DFT results

compound	space group	system	method	highest phonon energy [meV]
zinc-blende ZnS	F-43m	electrons	PBEsol on HSE06 bands	42
HoRu3B2	P6/mmm, hexagonal	-	r2SCAN meta-GGA	89
Hf2AlN MAX phase	P63/mmc	-	r2SCAN meta-GGA	69
Sc4NbRu5	P4/mmm	-	r2SCAN meta-GGA	40
Sc5AsSe4	Immm, orthorhombic	-	r2SCAN meta-GGA	32
RhPtSb2	P-3m1	-	r2SCAN meta-GGA	28
BeO	P4_2/mnm, tetragonal	conduction-band electrons	PBEsol on HSE06 bands	144
Ag5Al3	C2/m	-	r2SCAN meta-GGA	36